Calculated properties

At the r2SCAN meta-GGA level, Hf substituting for Ti in TiNi7 (space group Fm-3m) (1 in 4) shows a lattice parameter a of 7.090 angstrom, an average distance from the impurity site to the 12 nearest atoms of 2.556 angstrom and a lattice volume change on a per-atom basis of 1.441 %.
At the r2SCAN meta-GGA level, orthorhombic CuInTe$_2$ (space group Pmn2$_1$, orthorhombic) shows a lattice parameter a of 4.424 angstrom, a length of lattice vector b of 8.872 angstrom and a c-axis length of 6.210 angstrom.